Simulation summary

1. monoclinic HfO$_2$ (P2$_1$/c), La–W complex (La$_{Hf}$–W$_{Hf}$), charge -2, spin 3/2, about C1 symmetry, nucleus: Hf with 7 O at 2.01 to 2.25 Å, 3.87 Å from the atom with the most spin: r²SCAN on HSE06 geometries atomic spin population (Voronoi partitioning) 0.035 electrons
2. 4H-SiC (P6$_3$mc), F atom occupying a C lattice site complexed with a vanadium atom occupying a Si lattice site, 4H polytype, charge +3, spin 1/2, on the quasi-cubic site of C and the quasi-cubic site of Si, about C1 symmetry, nucleus: Si with 4 C at 1.85 to 1.94 Å and 1 V at 2.62 Å, 2.62 Å from the atom with the most spin: DD-PBE0 on HSE06 geometries atomic spin population (Voronoi partitioning) 0.018 electrons